cubic Y$_2$O$_3$, Sn$_\text{Y}$, charge 0, spin 1/2, on the Y site with 6 O at a mean 2.28 Å, about S6 symmetry, nucleus: Y with 6 O at 2.25 to 2.33 Å, 3.51 Å from the atom with the most spin, mean of 6 alike | HSE06 (remark: this charge is never the stable one; the isotropic part lacks core polarization) | isotropic hyperfine constant a of yttrium-89 -2.68 MHz | A$_{dip}$(⁸⁹Y) (A∥ = A$_{iso}$ + 2A_dip) -0.11 MHz
monoclinic HfO$_2$ (P2$_1$/c, monoclinic), H$_\text{i}$–Y$_\text{Hf}$ complex, charge +1, spin 1/2, about C1 symmetry, nucleus: Y with 7 O at 2.16 to 2.39 Å, part of the defect, 2.39 Å from the atom with the most spin | r2SCAN on HSE06 geometries (remark: the isotropic part lacks core polarization) | isotropic hyperfine constant a of yttrium-89 2.60 MHz | A$_{dip}$(⁸⁹Y) (A∥ = A$_{iso}$ + 2A_dip) -0.10 MHz
α-Al$_2$O$_3$ (R-3c, rhombohedral), Y$_\text{Al}$–Y$_\text{Al}$ complex, charge +1, spin 1/2, about C1 symmetry, nucleus: Y with 8 O at 2.07 to 3.00 Å, part of the defect, 4.12 Å from the atom with the most spin | r2SCAN on HSE06 geometries (remark: the isotropic part lacks core polarization) | isotropic hyperfine constant a of yttrium-89 -9.47 MHz | A$_{dip}$(⁸⁹Y) (A∥ = A$_{iso}$ + 2A_dip) -5.20 MHz
ordered Hf$_{0.5}$Zr$_{0.5}$O$_2$ (Pc, monoclinic), Y$_\text{Hf}$–Sc$_\text{Hf}$ complex, polar orthorhombic phase, Hf and Zr in alternate (001) planes, charge -1, spin 1/2, about C1 symmetry, nucleus: Y with 7 O at 2.16 to 2.43 Å, part of the defect, 2.43 Å from the atom with the most spin | PBEsol on HSE06 geometries (remark: this charge is never the stable one; the isotropic part lacks core polarization) | isotropic hyperfine constant a of yttrium-89 -1.79 MHz | A$_{dip}$(⁸⁹Y) (A∥ = A$_{iso}$ + 2A_dip) -1.84 MHz
wurtzite AlN (P63mc), Mg on Al's site next to Y on Al's site, charge 0, spin 1/2, about Cs symmetry, nucleus: Y with 5 N at 2.14 to 2.81 Å, part of the defect, 2.17 Å from the atom with the most spin | PBEsol on HSE06 geometries (remark: the isotropic part lacks core polarization) | isotropic hyperfine constant a of yttrium-89 2.16 MHz | A$_{dip}$(⁸⁹Y) (A∥ = A$_{iso}$ + 2A_dip) -11.4 MHz